r2SCAN+D3(BJ) run on tetragonal CHN, P = 3 GPa (remark: without LO-TO splitting) finished: highest optical phonon frequency at Γ = 3181 cm^-1
rVV10 run on HfZrS4 (space group No. 10), -3% uniaxial strain parallel to [010] (remark: without LO-TO splitting) finished: highest optical phonon frequency at Γ = 335 cm^-1